Task: estimate the GFN1-xTB (tight binding) result for HfGeSi₄N₈ (F4̄3m, #216) (remark: doubtful).
Answer: harmonic average of the effective mass of holes over crystal directions 3.926 m_e

Q: What does PBEsol give for Sc₃In₂N₅ (R3̄m, #166)?
A: The harmonic average of the effective mass of holes over crystal directions is 0.401 m_e.